Computed values

Q: What does r²SCAN+D3(BJ)+SOC give for the (100) facet of tetragonal CaBaSb (P4/nmm) (film thickness 9.9 Å)?
A: The density of states within about 0.2 eV of the Fermi level is 0.962 states/eV per atom.

Q: What does PBEsol+D3(BJ) give for the (100) surface of Mg2Zn3S4Se (I-4m2) (3.9 Å film) (remark: doubtful: it includes the strain energy of another functional's geometry)?
A: The surface energy is 0.7 J/m2.

Task: estimate the PBEsol result for the (010) surface of LaRh2Zn5 (Immm) (11.2 Å film) (remark: doubtful).
Answer: density of states within about 0.2 eV of the Fermi level 0.440 states/eV per atom

Task: estimate the LDA result for neutral Va_Ag in rhombohedral AgPd3Ca2 (R-3m) (24-atom simulation cell, with respect to the elemental phases) (remark: doubtful: it includes the strain energy of another functional's geometry).
Answer: formation energy 1.8 eV